Relaxed structures from a DFT study of these cases:
- a 2-atom Mn cluster on θ-TaN(0001), with a full layer of NH in the places of the next N
- a single Mn adatom on θ-TaN(0001), with a full layer of NH in the places of the next N
- a 3-atom Mn cluster on θ-TaN(0001), with a full layer of NH in the places of the next N
- a 4-atom Mn cluster on θ-TaN(0001), with a full layer of NH in the places of the next N
- a 5-atom Mn cluster on θ-TaN(0001), with a full layer of NH in the places of the next N
- a 6-atom Mn cluster on θ-TaN(0001), with a full layer of NH in the places of the next N

They can include metastable forms and reference structures, such as a clean host or a free molecule. Learned potentials proposed many of the starting structures, and made any amorphous part.

A slab (H12Mn3N48Ta48, net moment 0.9 μB), relaxed in PBEsol with the first 36 atoms held:
111
Lattice="10.1499 0 0 -5.0749 8.79 0 0 0 29.4" pbc="T T F"
Ta 0 0 2
Ta 5.075 0 2
Ta 2.537 1.465 2
Ta 7.612 1.465 2
Ta 0 2.93 2
Ta 5.075 2.93 2
Ta -2.538 4.395 2
Ta 2.537 4.395 2
Ta 0 5.86 2
Ta 5.075 5.86 2
Ta -2.538 7.325 2
Ta 2.537 7.325 2
N 3.383 0 3.44
N 8.458 0 3.44
N 0.846 1.465 3.44
N 5.921 1.465 3.44
N -1.692 2.93 3.44
N 3.383 2.93 3.44
N 0.846 4.395 3.44
N 5.921 4.395 3.44
N -1.692 5.86 3.44
N 3.383 5.86 3.44
N -4.229 7.325 3.44
N 0.846 7.325 3.44
Ta 0 0 4.88
Ta 5.075 0 4.88
Ta 2.537 1.465 4.88
Ta 7.612 1.465 4.88
Ta 0 2.93 4.88
Ta 5.075 2.93 4.88
Ta -2.538 4.395 4.88
Ta 2.537 4.395 4.88
Ta 0 5.86 4.88
Ta 5.075 5.86 4.88
Ta -2.538 7.325 4.88
Ta 2.537 7.325 4.88
N 3.381 0.003 6.314
N 8.459 0.002 6.311
N 0.846 1.465 6.316
N 5.922 1.464 6.311
N -1.688 2.929 6.314
N 3.381 2.926 6.311
N 0.843 4.391 6.311
N 5.923 4.394 6.306
N -1.693 5.861 6.31
N 3.383 5.859 6.306
N -4.228 7.327 6.311
N 0.843 7.327 6.306
Ta 5.077 5.858 7.747
Ta 2.535 7.326 7.747
Ta 0.002 0.003 7.756
Ta 5.071 0.002 7.758
Ta 2.532 1.465 7.771
Ta 7.614 1.468 7.761
Ta 0.002 2.925 7.771
Ta 5.077 2.929 7.752
Ta -2.534 4.393 7.758
Ta 2.536 4.392 7.752
Ta -0.002 5.861 7.752
Ta -2.536 7.328 7.76
N 3.379 5.853 9.15
N 3.378 0.009 9.175
N 8.451 -0.001 9.151
N 0.843 1.459 9.193
N 5.936 1.458 9.167
N -1.682 2.93 9.175
N 3.386 2.927 9.162
N 0.842 4.396 9.162
N 5.928 4.398 9.152
N -1.705 5.87 9.166
N -4.226 7.318 9.151
N 0.844 7.333 9.153
Ta 5.071 0.014 10.615
Ta 7.599 1.466 10.643
Ta 5.097 2.931 10.601
Ta -2.524 4.398 10.615
Ta 2.546 4.41 10.606
Ta 5.068 5.84 10.591
Ta -0.01 5.88 10.601
Ta -2.531 7.315 10.643
Ta 2.523 7.309 10.592
Ta 5.016 8.687 10.597
Ta 2.56 1.509 10.661
Ta 0.026 2.971 10.661
N 3.449 2.974 11.843
N 5.934 4.394 11.845
N 0.851 4.474 11.843
N 3.384 5.861 11.84
N 0.838 7.336 11.845
N 5.914 1.467 11.859
N -1.687 5.856 11.859
N 5.93 7.275 11.939
N 3.334 8.771 11.939
N 3.348 0.012 11.975
N -1.664 2.906 11.975
N 1.132 1.96 12.296
Mn 1.462 0.138 12.714
Mn -0.611 1.335 12.711
H 5.644 6.743 12.776
H 3.02 8.264 12.78
H 5.955 1.478 12.879
H 1.545 2.676 12.909
H 3.523 2.952 12.861
H 8.205 3.336 12.867
H 5.892 4.369 12.866
H 0.794 4.527 12.861
H 3.35 5.803 12.859
H -1.698 5.896 12.879
H 0.837 7.288 12.866
H -1.214 8.773 12.867
Mn 0.295 0.492 14.69

A slab (H12Mn3N48Ta48, net moment 0.9 μB), relaxed in PBEsol with the first 36 atoms held:
111
Lattice="10.1499 0 0 -5.0749 8.79 0 0 0 29.4" pbc="T T F"
Ta 0 0 2
Ta 5.075 0 2
Ta 2.537 1.465 2
Ta 7.612 1.465 2
Ta 0 2.93 2
Ta 5.075 2.93 2
Ta -2.538 4.395 2
Ta 2.537 4.395 2
Ta 0 5.86 2
Ta 5.075 5.86 2
Ta -2.538 7.325 2
Ta 2.537 7.325 2
N 3.383 0 3.44
N 8.458 0 3.44
N 0.846 1.465 3.44
N 5.921 1.465 3.44
N -1.692 2.93 3.44
N 3.383 2.93 3.44
N 0.846 4.395 3.44
N 5.921 4.395 3.44
N -1.692 5.86 3.44
N 3.383 5.86 3.44
N -4.229 7.325 3.44
N 0.846 7.325 3.44
Ta 0 0 4.88
Ta 5.075 0 4.88
Ta 2.537 1.465 4.88
Ta 7.612 1.465 4.88
Ta 0 2.93 4.88
Ta 5.075 2.93 4.88
Ta -2.538 4.395 4.88
Ta 2.537 4.395 4.88
Ta 0 5.86 4.88
Ta 5.075 5.86 4.88
Ta -2.538 7.325 4.88
Ta 2.537 7.325 4.88
N 3.384 0 6.311
N 8.459 0 6.311
N 0.845 1.464 6.311
N 5.921 1.465 6.312
N -1.692 2.93 6.312
N 3.385 2.928 6.309
N 0.843 4.395 6.309
N 5.921 4.395 6.311
N -1.692 5.86 6.312
N 3.385 5.862 6.308
N -4.229 7.325 6.312
N 0.845 7.326 6.311
Ta 2.538 4.395 7.737
Ta 0.002 0.002 7.761
Ta 2.537 1.463 7.756
Ta 7.612 1.465 7.76
Ta 0 2.929 7.756
Ta 5.076 2.93 7.758
Ta 7.611 4.395 7.762
Ta 0 5.861 7.756
Ta 5.076 5.86 7.758
Ta -2.538 7.325 7.76
Ta 2.537 7.328 7.756
Ta 0.001 8.788 7.761
N 3.385 2.922 9.14
N 0.842 4.395 9.13
N 3.385 5.868 9.14
N 3.383 0.007 9.171
N 0.849 1.47 9.164
N 5.913 1.47 9.173
N -1.686 2.932 9.171
N 5.915 4.395 9.172
N -1.686 5.858 9.171
N 0.849 7.32 9.164
N 5.913 7.32 9.173
N 3.383 8.783 9.171
Ta 5.077 0.002 10.621
Ta 2.55 1.446 10.626
Ta 7.612 1.463 10.627
Ta -0.019 2.933 10.633
Ta 5.084 2.907 10.637
Ta 2.537 4.396 10.552
Ta 7.609 4.395 10.618
Ta -0.019 5.857 10.631
Ta 5.083 5.883 10.637
Ta -2.538 7.326 10.627
Ta 2.55 7.344 10.626
Ta -5.072 8.787 10.621
N 8.471 0.011 11.859
N 5.928 1.445 11.861
N 3.381 2.919 11.898
N 8.437 2.934 11.859
N 0.808 4.396 11.883
N -1.712 5.856 11.859
N 3.381 5.872 11.899
N -4.222 7.344 11.861
N -1.679 8.779 11.859
N 0.85 1.509 11.963
N 5.889 4.395 11.972
N 0.852 7.279 11.962
H 0.558 1.026 12.824
Mn 1.769 3.051 12.816
H 6.481 4.398 12.816
Mn 1.77 5.739 12.824
H 0.559 7.761 12.824
H 3.34 0.074 12.875
H 5.906 1.492 12.88
H -1.642 2.916 12.878
Mn 4.08 4.395 12.866
H -1.639 5.874 12.877
H 5.904 7.297 12.88
H 3.34 8.717 12.876
H 2.364 4.393 13.818
H 1.937 2.28 14.192
H 1.902 6.502 14.209

A slab (H12Mn3N48Ta48, net moment 0.4 μB), relaxed in r2SCAN+rVV10 with the first 36 atoms held:
111
Lattice="10.1499 0 0 -5.0749 8.79 0 0 0 29.4" pbc="T T F"
Ta 0 0 2
Ta 5.075 0 2
Ta 2.537 1.465 2
Ta 7.612 1.465 2
Ta 0 2.93 2
Ta 5.075 2.93 2
Ta -2.538 4.395 2
Ta 2.537 4.395 2
Ta 0 5.86 2
Ta 5.075 5.86 2
Ta -2.538 7.325 2
Ta 2.537 7.325 2
N 3.383 0 3.44
N 8.458 0 3.44
N 0.846 1.465 3.44
N 5.921 1.465 3.44
N -1.692 2.93 3.44
N 3.383 2.93 3.44
N 0.846 4.395 3.44
N 5.921 4.395 3.44
N -1.692 5.86 3.44
N 3.383 5.86 3.44
N -4.229 7.325 3.44
N 0.846 7.325 3.44
Ta 0 0 4.88
Ta 5.075 0 4.88
Ta 2.537 1.465 4.88
Ta 7.612 1.465 4.88
Ta 0 2.93 4.88
Ta 5.075 2.93 4.88
Ta -2.538 4.395 4.88
Ta 2.537 4.395 4.88
Ta 0 5.86 4.88
Ta 5.075 5.86 4.88
Ta -2.538 7.325 4.88
Ta 2.537 7.325 4.88
N 8.458 0.002 6.318
N 0.844 1.466 6.318
N 5.922 1.467 6.32
N -1.691 2.928 6.319
N 3.384 2.931 6.317
N 0.843 4.395 6.32
N 5.918 4.395 6.318
N -1.691 5.862 6.318
N 3.384 5.859 6.317
N -4.228 7.323 6.32
N 0.844 7.325 6.317
N -1.691 8.789 6.317
Ta -2.538 4.395 7.749
Ta 5.077 0.004 7.769
Ta 2.537 1.465 7.762
Ta 7.615 1.467 7.775
Ta -0.003 2.929 7.775
Ta 5.072 2.93 7.772
Ta 2.532 4.395 7.769
Ta 0.001 5.863 7.772
Ta 5.072 5.859 7.771
Ta -2.536 7.327 7.771
Ta 2.538 7.325 7.762
Ta -5.074 8.787 7.77
N 8.465 0.009 9.185
N 0.835 1.463 9.185
N 5.93 1.476 9.202
N -1.688 2.923 9.183
N 3.387 2.94 9.182
N 0.832 4.393 9.202
N 5.91 4.393 9.18
N 3.385 5.849 9.182
N -1.684 5.868 9.181
N -4.224 7.316 9.202
N 0.835 7.327 9.182
N -1.684 8.783 9.182
Ta -2.56 4.432 10.541
Ta 5.091 0.024 10.638
Ta 2.54 1.464 10.616
Ta 2.508 4.393 10.638
Ta 2.537 7.322 10.615
Ta -5.057 8.758 10.639
Ta 7.646 1.439 10.687
Ta 0.006 2.888 10.687
Ta 5.037 2.942 10.676
Ta 5.043 5.848 10.676
Ta 0.008 5.899 10.677
Ta -2.511 7.347 10.677
N 3.401 0.056 11.878
N 0.895 1.419 11.876
N 3.327 2.913 11.877
N 3.326 5.872 11.878
N 0.888 7.366 11.876
N 3.399 8.724 11.876
N 5.954 1.521 12.03
N 0.781 4.394 12.03
N -4.21 7.29 12.01
N -1.449 2.51 12.431
N 5.505 4.384 12.361
N -1.474 6.215 12.362
Mn 6.92 3.106 12.767
Mn -1.074 4.35 12.767
Mn -3.262 5.651 12.838
H 3.325 0.101 12.887
H 5.645 1.013 12.86
H 0.981 1.461 12.884
H 3.331 2.825 12.886
H 1.374 4.408 12.861
H 3.325 5.961 12.887
H 0.963 7.318 12.886
H 5.683 7.735 12.891
H 3.319 8.671 12.884
H -1.035 1.793 13.028
H 4.684 4.37 12.966
H -1.051 6.919 12.968

A slab (H12Mn3N48Ta48, net moment 3.5 μB), relaxed in RPBE with the first 36 atoms held:
111
Lattice="10.1499 0 0 -5.0749 8.79 0 0 0 29.4" pbc="T T F"
Ta 0 0 2
Ta 5.075 0 2
Ta 2.537 1.465 2
Ta 7.612 1.465 2
Ta 0 2.93 2
Ta 5.075 2.93 2
Ta -2.538 4.395 2
Ta 2.537 4.395 2
Ta 0 5.86 2
Ta 5.075 5.86 2
Ta -2.538 7.325 2
Ta 2.537 7.325 2
N 3.383 0 3.44
N 8.458 0 3.44
N 0.846 1.465 3.44
N 5.921 1.465 3.44
N -1.692 2.93 3.44
N 3.383 2.93 3.44
N 0.846 4.395 3.44
N 5.921 4.395 3.44
N -1.692 5.86 3.44
N 3.383 5.86 3.44
N -4.229 7.325 3.44
N 0.846 7.325 3.44
Ta 0 0 4.88
Ta 5.075 0 4.88
Ta 2.537 1.465 4.88
Ta 7.612 1.465 4.88
Ta 0 2.93 4.88
Ta 5.075 2.93 4.88
Ta -2.538 4.395 4.88
Ta 2.537 4.395 4.88
Ta 0 5.86 4.88
Ta 5.075 5.86 4.88
Ta -2.538 7.325 4.88
Ta 2.537 7.325 4.88
N 8.459 0.001 6.339
N 0.844 1.465 6.339
N 5.922 1.468 6.342
N -1.688 2.924 6.335
N 3.384 2.931 6.339
N 0.842 4.395 6.342
N 5.914 4.395 6.335
N -1.688 5.866 6.335
N 3.384 5.859 6.339
N -4.228 7.322 6.342
N 0.844 7.325 6.339
N -1.691 8.789 6.339
Ta 5.079 0.008 7.816
Ta 2.537 1.465 7.807
Ta 7.616 1.462 7.821
Ta 0.001 2.925 7.821
Ta 5.069 2.932 7.821
Ta -2.538 4.395 7.766
Ta 2.528 4.395 7.816
Ta 0.001 5.865 7.821
Ta 5.069 5.858 7.821
Ta -2.534 7.329 7.821
Ta 2.537 7.325 7.807
Ta -5.071 8.782 7.816
N 8.474 0.003 9.246
N 0.835 1.453 9.246
N -1.677 2.903 9.218
N 3.378 2.946 9.246
N 5.89 4.395 9.218
N 3.378 5.845 9.246
N -1.677 5.887 9.218
N 0.835 7.337 9.246
N -1.676 8.787 9.246
N 5.936 1.491 9.266
N 0.815 4.395 9.266
N -4.214 7.299 9.266
Ta -2.538 4.395 10.519
Ta 5.105 0.053 10.718
Ta 2.537 1.465 10.69
Ta 2.476 4.395 10.718
Ta 2.537 7.325 10.69
Ta -5.045 8.737 10.718
Ta 7.672 1.442 10.811
Ta -0.011 2.867 10.811
Ta 5.025 2.97 10.811
Ta 5.025 5.82 10.811
Ta -0.01 5.923 10.811
Ta -2.478 7.348 10.811
N 3.41 0.084 11.976
N 0.905 1.4 11.976
N 3.297 2.911 11.976
N 3.297 5.879 11.976
N 0.905 7.39 11.976
N 3.41 8.706 11.976
N 5.945 1.508 12.12
N 0.796 4.395 12.12
N -4.205 7.282 12.12
N -1.426 2.469 12.548
N 5.388 4.395 12.548
N -1.426 6.321 12.548
Mn 6.97 3.283 12.687
Mn -1.253 4.395 12.686
Mn -3.18 5.508 12.686
H 3.377 0.127 12.992
H 0.959 1.407 12.992
H 3.276 2.861 12.992
H 3.276 5.929 12.992
H 0.959 7.383 12.992
H 3.377 8.663 12.992
H 5.748 1.166 13.065
H 1.19 4.395 13.065
H -4.402 7.624 13.065
H -1.061 1.837 13.267
H 4.659 4.395 13.267
H -1.061 6.953 13.267

A slab (H12Mn3N48Ta48, net moment 5.1 μB), relaxed in r2SCAN+rVV10 with the first 36 atoms held:
111
Lattice="10.1499 0 0 -5.0749 8.79 0 0 0 29.4" pbc="T T F"
Ta 0 0 2
Ta 5.075 0 2
Ta 2.537 1.465 2
Ta 7.612 1.465 2
Ta 0 2.93 2
Ta 5.075 2.93 2
Ta -2.538 4.395 2
Ta 2.537 4.395 2
Ta 0 5.86 2
Ta 5.075 5.86 2
Ta -2.538 7.325 2
Ta 2.537 7.325 2
N 3.383 0 3.44
N 8.458 0 3.44
N 0.846 1.465 3.44
N 5.921 1.465 3.44
N -1.692 2.93 3.44
N 3.383 2.93 3.44
N 0.846 4.395 3.44
N 5.921 4.395 3.44
N -1.692 5.86 3.44
N 3.383 5.86 3.44
N -4.229 7.325 3.44
N 0.846 7.325 3.44
Ta 0 0 4.88
Ta 5.075 0 4.88
Ta 2.537 1.465 4.88
Ta 7.612 1.465 4.88
Ta 0 2.93 4.88
Ta 5.075 2.93 4.88
Ta -2.538 4.395 4.88
Ta 2.537 4.395 4.88
Ta 0 5.86 4.88
Ta 5.075 5.86 4.88
Ta -2.538 7.325 4.88
Ta 2.537 7.325 4.88
N 3.38 0.003 6.319
N 8.459 0.002 6.317
N 0.846 1.465 6.322
N 5.922 1.464 6.316
N -1.688 2.929 6.32
N 3.381 2.926 6.317
N 0.843 4.391 6.317
N 5.923 4.394 6.311
N -1.693 5.861 6.316
N 3.383 5.859 6.312
N -4.228 7.327 6.317
N 0.843 7.327 6.311
Ta 0.002 0.004 7.771
Ta 5.071 0.002 7.768
Ta 2.532 1.465 7.785
Ta 7.614 1.467 7.772
Ta 0.002 2.925 7.785
Ta 5.076 2.929 7.763
Ta -2.534 4.393 7.768
Ta 2.535 4.392 7.763
Ta -0.002 5.861 7.763
Ta 5.077 5.859 7.758
Ta -2.537 7.328 7.772
Ta 2.535 7.326 7.758
N 3.376 0.009 9.195
N 8.45 0.001 9.173
N 0.843 1.461 9.215
N 5.935 1.458 9.18
N -1.681 2.928 9.195
N 3.384 2.927 9.18
N 0.843 4.394 9.18
N 5.928 4.398 9.166
N -1.705 5.869 9.18
N 3.38 5.855 9.164
N -4.224 7.319 9.174
N 0.844 7.332 9.166
Ta 5.068 0.013 10.634
Ta 5.098 2.932 10.622
Ta -2.523 4.396 10.634
Ta 2.548 4.414 10.629
Ta 5.07 5.838 10.614
Ta -0.01 5.881 10.622
Ta 2.52 7.31 10.614
Ta 5.015 8.686 10.631
Ta 2.559 1.515 10.694
Ta 7.593 1.465 10.662
Ta 0.032 2.974 10.694
Ta -2.528 7.309 10.662
N 5.91 1.467 11.883
N 3.457 2.981 11.868
N 5.936 4.393 11.868
N 0.853 4.485 11.868
N -1.686 5.852 11.883
N 3.385 5.864 11.867
N 0.835 7.337 11.868
N 3.349 0.013 12.007
N -1.666 2.908 12.007
N 5.933 7.271 11.98
N 3.33 8.774 11.98
N 1.141 1.976 12.378
Mn 1.467 0.134 12.783
Mn -0.62 1.34 12.784
H 5.643 6.722 12.79
H 2.998 8.248 12.789
H 5.948 1.477 12.895
H 3.533 2.967 12.878
H 8.195 3.349 12.879
H 5.895 4.364 12.88
H 0.803 4.544 12.878
H 3.351 5.807 12.878
H -1.695 5.89 12.895
H 0.83 7.287 12.88
H -1.201 8.775 12.88
H 1.549 2.682 12.985
Mn 0.304 0.522 14.977

A slab (H12Mn3N48Ta48, net moment 1.3 μB), relaxed in RPBE with the first 36 atoms held:
111
Lattice="10.1499 0 0 -5.0749 8.79 0 0 0 29.4" pbc="T T F"
Ta 0 0 2
Ta 5.075 0 2
Ta 2.537 1.465 2
Ta 7.612 1.465 2
Ta 0 2.93 2
Ta 5.075 2.93 2
Ta -2.538 4.395 2
Ta 2.537 4.395 2
Ta 0 5.86 2
Ta 5.075 5.86 2
Ta -2.538 7.325 2
Ta 2.537 7.325 2
N 3.383 0 3.44
N 8.458 0 3.44
N 0.846 1.465 3.44
N 5.921 1.465 3.44
N -1.692 2.93 3.44
N 3.383 2.93 3.44
N 0.846 4.395 3.44
N 5.921 4.395 3.44
N -1.692 5.86 3.44
N 3.383 5.86 3.44
N -4.229 7.325 3.44
N 0.846 7.325 3.44
Ta 0 0 4.88
Ta 5.075 0 4.88
Ta 2.537 1.465 4.88
Ta 7.612 1.465 4.88
Ta 0 2.93 4.88
Ta 5.075 2.93 4.88
Ta -2.538 4.395 4.88
Ta 2.537 4.395 4.88
Ta 0 5.86 4.88
Ta 5.075 5.86 4.88
Ta -2.538 7.325 4.88
Ta 2.537 7.325 4.88
N 3.381 0.003 6.341
N 8.459 0.002 6.339
N 0.846 1.465 6.343
N 5.922 1.464 6.338
N -1.688 2.929 6.341
N 3.381 2.926 6.339
N 0.843 4.391 6.339
N 5.923 4.394 6.333
N -1.693 5.861 6.337
N 3.383 5.859 6.333
N -4.228 7.327 6.339
N 0.844 7.327 6.333
Ta 0.002 0.004 7.815
Ta 5.071 0.003 7.812
Ta 2.532 1.465 7.829
Ta 7.615 1.467 7.816
Ta 0.002 2.925 7.829
Ta 5.076 2.928 7.807
Ta -2.534 4.393 7.812
Ta 2.535 4.392 7.807
Ta -0.002 5.86 7.807
Ta 5.077 5.859 7.801
Ta -2.537 7.328 7.816
Ta 2.536 7.326 7.801
N 8.454 0.001 9.237
N 5.936 1.458 9.246
N 3.383 2.925 9.246
N 0.842 4.393 9.246
N 5.928 4.398 9.231
N -1.706 5.87 9.246
N 3.38 5.855 9.228
N -4.227 7.321 9.237
N 0.845 7.333 9.231
N 3.375 0.009 9.259
N 0.843 1.461 9.277
N -1.68 2.928 9.26
Ta 5.068 0.014 10.72
Ta 5.098 2.932 10.706
Ta -2.522 4.396 10.72
Ta 2.547 4.411 10.711
Ta 5.07 5.841 10.697
Ta -0.011 5.881 10.706
Ta 2.523 7.311 10.697
Ta 5.022 8.699 10.721
Ta 2.55 1.511 10.792
Ta 7.601 1.464 10.756
Ta 0.033 2.964 10.792
Ta -2.533 7.315 10.755
N 5.912 1.467 11.991
N 3.459 2.983 11.976
N 5.936 4.393 11.974
N 0.853 4.488 11.976
N -1.686 5.853 11.991
N 3.384 5.862 11.97
N 0.837 7.337 11.974
N 3.357 0.009 12.126
N -1.671 2.912 12.126
N 5.927 7.27 12.092
N 3.332 8.768 12.092
N 1.143 1.981 12.508
Mn 1.466 0.133 12.93
Mn -0.619 1.337 12.929
H 5.647 6.732 12.919
H 3.007 8.256 12.92
H 5.939 1.477 13.008
H 3.54 2.981 12.991
H 8.189 3.339 13.01
H 5.896 4.368 12.991
H 0.812 4.556 12.991
H 3.354 5.809 12.987
H -1.69 5.882 13.008
H 0.835 7.29 12.991
H -1.203 8.761 13.01
H 1.549 2.683 13.13
Mn 0.267 0.459 15.063

A slab (H12Mn4N48Ta48, net moment 0.8 μB), relaxed in PBEsol with the first 36 atoms held:
112
Lattice="10.1499 0 0 -5.0749 8.79 0 0 0 29.4" pbc="T T F"
Ta 0 0 2
Ta 5.075 0 2
Ta 2.537 1.465 2
Ta 7.612 1.465 2
Ta 0 2.93 2
Ta 5.075 2.93 2
Ta -2.538 4.395 2
Ta 2.537 4.395 2
Ta 0 5.86 2
Ta 5.075 5.86 2
Ta -2.538 7.325 2
Ta 2.537 7.325 2
N 3.383 0 3.44
N 8.458 0 3.44
N 0.846 1.465 3.44
N 5.921 1.465 3.44
N -1.692 2.93 3.44
N 3.383 2.93 3.44
N 0.846 4.395 3.44
N 5.921 4.395 3.44
N -1.692 5.86 3.44
N 3.383 5.86 3.44
N -4.229 7.325 3.44
N 0.846 7.325 3.44
Ta 0 0 4.88
Ta 5.075 0 4.88
Ta 2.537 1.465 4.88
Ta 7.612 1.465 4.88
Ta 0 2.93 4.88
Ta 5.075 2.93 4.88
Ta -2.538 4.395 4.88
Ta 2.537 4.395 4.88
Ta 0 5.86 4.88
Ta 5.075 5.86 4.88
Ta -2.538 7.325 4.88
Ta 2.537 7.325 4.88
N 3.384 0.001 6.313
N 8.461 0 6.315
N 0.846 1.462 6.316
N 5.921 1.465 6.315
N 3.384 2.927 6.313
N 8.457 2.93 6.312
N 0.844 4.393 6.311
N 5.918 4.394 6.315
N -1.693 5.86 6.31
N 3.383 5.86 6.312
N 0.846 7.326 6.313
N 5.917 7.326 6.315
Ta 0.001 0 7.759
Ta 5.079 0.003 7.758
Ta 2.541 1.461 7.755
Ta 7.616 1.467 7.757
Ta -0.001 2.929 7.755
Ta 5.074 2.929 7.76
Ta 2.536 4.393 7.753
Ta 7.61 4.396 7.756
Ta -0.002 5.861 7.753
Ta 5.07 5.861 7.758
Ta -2.538 7.327 7.751
Ta 2.54 7.327 7.755
N 8.474 0.005 9.185
N 0.851 1.455 9.186
N 5.933 1.471 9.176
N -1.693 2.934 9.171
N 3.374 2.921 9.173
N 0.839 4.388 9.165
N 5.911 4.396 9.178
N -1.7 5.862 9.161
N 3.374 5.856 9.168
N 0.851 7.331 9.169
N 5.909 7.333 9.182
N -1.68 8.787 9.171
Ta 0.002 0.004 10.644
Ta 2.549 1.466 10.614
Ta 7.597 1.485 10.611
Ta 5.082 2.948 10.643
Ta -0.007 2.953 10.614
Ta 2.531 4.4 10.596
Ta 7.609 4.397 10.616
Ta 5.071 5.842 10.63
Ta -0.001 5.859 10.613
Ta -2.533 7.31 10.585
Ta 2.519 7.309 10.609
Ta 0.021 8.785 10.631
N 3.368 2.951 11.925
N 0.855 4.397 11.86
N 5.933 4.402 11.879
N -1.692 5.859 11.858
N 0.843 7.316 11.871
N 8.34 0.005 11.984
N 0.917 1.549 11.976
N 5.919 1.479 11.965
N -1.668 2.892 11.974
N 3.384 5.88 11.957
N -4.163 7.251 11.969
N -1.676 8.684 12.01
H 1.177 2.237 12.729
H -1.292 8.028 12.722
H 2.509 8.699 12.7
H 3.08 3.34 12.841
H -1.979 3.472 12.771
H 3.068 5.452 12.841
H -3.762 6.712 12.764
H 6.41 1.593 12.872
H 0.775 4.449 12.879
H 5.868 4.375 12.899
H -1.67 5.85 12.883
H 0.862 7.259 12.894
Mn 9.35 1.372 13.127
Mn 4.165 1.458 13.084
Mn 4.267 7.429 13.107
Mn 1.687 0.133 13.191

A slab (H12Mn4N48Ta48), relaxed in PBEsol with the first 36 atoms held:
112
Lattice="10.1499 0 0 -5.0749 8.79 0 0 0 29.4" pbc="T T F"
Ta 0 0 2
Ta 5.075 0 2
Ta 2.537 1.465 2
Ta 7.612 1.465 2
Ta 0 2.93 2
Ta 5.075 2.93 2
Ta -2.538 4.395 2
Ta 2.537 4.395 2
Ta 0 5.86 2
Ta 5.075 5.86 2
Ta -2.538 7.325 2
Ta 2.537 7.325 2
N 3.383 0 3.44
N 8.458 0 3.44
N 0.846 1.465 3.44
N 5.921 1.465 3.44
N -1.692 2.93 3.44
N 3.383 2.93 3.44
N 0.846 4.395 3.44
N 5.921 4.395 3.44
N -1.692 5.86 3.44
N 3.383 5.86 3.44
N -4.229 7.325 3.44
N 0.846 7.325 3.44
Ta 0 0 4.88
Ta 5.075 0 4.88
Ta 2.537 1.465 4.88
Ta 7.612 1.465 4.88
Ta 0 2.93 4.88
Ta 5.075 2.93 4.88
Ta -2.538 4.395 4.88
Ta 2.537 4.395 4.88
Ta 0 5.86 4.88
Ta 5.075 5.86 4.88
Ta -2.538 7.325 4.88
Ta 2.537 7.325 4.88
N 3.385 0 6.312
N 8.457 0 6.311
N 0.845 1.467 6.312
N 5.921 1.463 6.316
N -1.69 2.928 6.314
N 3.384 2.931 6.311
N 0.843 4.395 6.316
N 5.92 4.393 6.311
N -1.691 5.859 6.311
N 3.382 5.858 6.311
N -4.23 7.325 6.311
N 0.843 7.325 6.314
Ta 2.54 1.47 7.749
Ta 0.001 0.001 7.752
Ta 5.074 0.001 7.761
Ta 7.615 1.463 7.761
Ta 0.001 2.93 7.761
Ta 5.076 2.929 7.758
Ta -2.535 4.393 7.754
Ta 2.536 4.396 7.758
Ta -0.004 5.862 7.761
Ta 5.073 5.857 7.754
Ta -2.537 7.327 7.752
Ta 2.534 7.326 7.754
N 3.379 0.011 9.165
N 0.857 1.467 9.165
N 5.93 1.454 9.186
N -1.684 2.924 9.18
N 3.39 2.942 9.172
N 0.832 4.397 9.186
N 5.923 4.385 9.168
N -1.694 5.859 9.168
N 3.373 5.857 9.167
N -4.229 7.325 9.162
N 0.836 7.329 9.18
N 3.383 8.787 9.168
Ta 5.084 0.002 10.648
Ta 2.545 1.479 10.588
Ta 7.597 1.462 10.636
Ta -0.003 2.939 10.648
Ta 5.096 2.936 10.628
Ta 2.531 4.417 10.627
Ta 7.608 4.398 10.594
Ta 0.005 5.846 10.636
Ta 5.074 5.859 10.617
Ta -2.557 7.313 10.605
Ta 2.542 7.323 10.594
Ta 5.074 8.767 10.605
N 3.278 0.01 11.926
N 0.907 1.379 11.926
N 8.433 2.942 11.939
N 5.932 4.403 11.862
N -1.703 5.866 11.942
N 3.384 5.873 11.862
N 0.868 7.309 11.939
N 5.918 7.321 11.85
N 3.394 8.784 11.942
N 5.906 1.471 11.966
N 3.428 3.008 12.022
N 0.858 4.385 11.966
H 3.804 3.661 12.742
H 8.164 3.381 12.835
H -2.017 5.485 12.849
H 1.383 7.296 12.836
H 3.221 8.321 12.849
H 2.742 0.01 12.865
H 1.174 0.91 12.863
H 6.425 1.418 12.861
H 5.943 4.405 12.885
H 0.554 4.808 12.861
H 3.381 5.885 12.885
H 5.904 7.297 12.873
Mn 4.178 1.419 13.149
Mn -0.782 1.526 13.059
Mn 1.677 2.861 13.15
Mn -0.825 7.411 13.058
